DFT results

compound & space group & case & functional & remark & result & lab value \\
\hline
KMnGaAs2 & I-4m2 & transition: Néel & PBE+U linear response, Monte Carlo & - & Néel temperature by linear response 217 K & - \\
cubic cesium silver iron chloride & - & - & DFT-HSE06 & - & net magnetic moment 0.00 μB/atom & - \\
rhombohedral cesium lead fluoride & - & - & PBE0 & - & calculated least direct gap 5.47 eV; density 5.79 g/cm³; energy above competing phases -15 meV/atom & CsPbF3 (Pm-3m): density 6 g/cm³ \\
KAsF$_{4}$ & #4 & - & DFT-r2SCAN & - & density 3.15 g/cm³; energy above competing phases 13 meV/atom & - \\
CoBaKF$_{6}$ & #166 & - & r²SCAN+U & - & net magnetic moment 0.00 μB/atom & - \\
Al$_{3}$CdTh$_{2}$ & #191 & - & DFT-r2SCAN & - & bulk modulus 82 GPa & - \\
ZnTi$_{2}$N MAX phase & - & - & DFT-PBE & - & net magnetic moment 0.00 μB/atom & - \\
Ni$_{9}$Ta$_{2}$Y & #166 & - & DFT-r2SCAN & - & calculated band gap 0.00 eV & - \\
B$_{2}$SeS$_{2}$ & #155 & - & r²SCAN+rVV10 & - & volume 27.1 Å³/atom & - \\
MnAu3 & I4/mmm & - & DFT-PBE & - & formation energy -0.06 eV/atom & - \\
V$_{3}$TiHf$_{2}$ & #194 & - & DFT-PBE & - & net magnetic moment 0.00 μB/atom & - \\
Si (silicon) & #136 & - & DFT-r2SCAN & - & net magnetic moment 0.00 μB/atom & - \\
Ti2NbCu & P4/nmm & - & r²SCAN+rVV10 & - & volume 15.7 Å³/atom & - \\
TaScSr$_{2}$O$_{6}$ & #14 & - & DFT-HSE06 & - & calculated band gap 5.14 eV & - \\
ZrTaP & P4/nmm & - & DFT-PBE & - & net magnetic moment 0.00 μB/atom & - \\
Sm2(CN2)3 & C2/m & - & DFT-HSE06 & 4f levels left out & calculated least direct gap 3.79 eV & - \\